First-principles data

CoPd2Ni (R3m) | MACE-MPA-0 (machine-learned potential) | volume: 13.4 Å³ per atom